Computed values

- B1 scandium(III) nitride: HSE06 calculated minimum direct band gap 2.017 eV; vs observed: smallest direct gap = 2.1 eV (rock-salt)